Computed values

| Compound | Case | Method | Remark | Shortest bond from adsorbate N to surface Ti [Å] | Shortest bond from adsorbate H to surface Ti [Å] | Shortest bond from adsorbate Si to surface C [Å] | Largest change in Si-H bond length on adsorption [Å] | Largest change in Si-N bond length on adsorption [Å] | Largest change in C-N bond length on adsorption [Å] |
|---|---|---|---|---|---|---|---|---|---|
| H3Si-N(CH3)2 adsorbed on the bare (100) surface of TiC | intact molecule, surface coverage 0.82 nm^-2 | r2SCAN+rVV10 | at best metastable, as a reacted form is lower in r2SCAN+rVV10 | 2.44 | 1.96 | 1.85 | 0.164 | 0.083 | 0.021 |